{"formula": "GeSiCSn (11-20)", "sg": "P3m1", "case": "slab thickness = 7.5 Å", "xc": "PBE+rVV10L", "E_vac − E_CBM [eV]": 4.44}